Ge3As4 [I-43d] (-0.8% biaxial strain in the (001) plane) was studied in DFT (PBEsol), where its volume equals 22.2 Å³/atom.
Within DFT (PBE), Ni2CoGe6 [I4/mmm, tetragonal] is found to have an elastic constant C33 of 148.3 GPa, an elastic constant C44 of 35.64 GPa, a Poisson's ratio (Hill average) of 0.353, a longitudinal speed of sound in a polycrystal of 4.618 km/s, a transverse speed of sound in a polycrystal of 2.202 km/s and an elastic Debye temperature of 293.1 K.
Within WC, wolfram [Im-3m, cubic] is found to have a density of states within about 0.2 eV of the Fermi level of 0.467 states/eV per atom and a mean Fermi velocity of 8.258 10⁵ m/s.
Within PET-OMat-S (machine-learned potential), Sn4Pd3Au [C2/m, monoclinic] is found to have a volume of 21.4 Å³/atom.
silver monoiodide [Fm-3m, cubic] was studied in GW (G0W0@PBE), where its calculated smallest direct gap equals 3.261 eV. In the lab, AgI (wurtzite, P63mc) shows a band gap of 2.8 eV (300 K).
Within GW (G0W0@PBE), AlBAs2 [R3m, rhombohedral] is found to have a calculated smallest direct gap of 1.312 eV.
α-NaS [P-62m] (+1% uniaxial strain along [11-20]) was studied in DFT (PBE), where its hole mass (harmonic mean over directions) equals 1.013 m_e.
GeZrO4 [Pc, monoclinic] was studied in MACE-MPA-0 (machine-learned potential), where its energy of formation equals -2.62 eV/atom.